{"compound": "HfN", "space_group": "Fm-3m", "system": "Cl_{i} migration, in its equilibrium configuration Cl kicks out a host N atom and occupies its site", "method": "r2SCAN meta-GGA", "remark": "not checked against measurements; the small cell strains the interstitial, raising its energy; the small cell strains the saddle, raising its energy", "migration barrier for diffusion in three dimensions (without zero-point energy) [eV]": 2.02, "migration barrier for diffusion in three dimensions (with zero-point energy) [eV]": 2.02}
{"compound": "TiB2", "space_group": "P6/mmm", "system": "F_{i} migration", "method": "PBEsol on rescaled r2SCAN geometries", "remark": "not checked against measurements", "migration barrier for diffusion in three dimensions (without zero-point energy) [eV]": 2.38, "migration barrier for diffusion in three dimensions (with zero-point energy from r2SCAN) [eV]": 2.36}